Computed values

| compound | case | method | softest optical mode frequency at q = 0 (negative if unstable) [cm-1] | mean κ_lat (T = 300 K) [W/(m K)] | lattice thermal conductivity perpendicular to the c axis at room temperature [W/(m K)] | lattice thermal conductivity κ_L along c at room temperature [W/(m K)] | lattice thermal conductivity (κ_xx + κ_yy + κ_zz)/3 at room temperature with one isotope per element [W/(m K)] | experimental value |
|---|---|---|---|---|---|---|---|---|
| bromellite (BeO) | shear strain of +5.4% between the [11-20] and [0001] directions | DFT (r2SCAN) | 335.9 | 317.6 | 322.4 | 307.8 | 324.3 | unstrained BeO (P63mc): thermal conductivity = 240 W/(m K) (99.5% pure ceramic), thermal conductivity = 2.5 W/(cm K), or 250 W/(m K) (approximate); unstrained BeO (bromellite, P63mc): thermal conductivity = 370 W/(m K) (in the basal plane) |